Q: What does r2SCAN give for Li2Cr2O7·2H2O (space group C2/c, #15)?
A: The B0 is 31 GPa.

Q: What does r2SCAN give for ZrV3B4 (space group Pmm2)?
A: The interband ε2 at 3 eV is 17 and the interband ε2 at 5 eV is 11.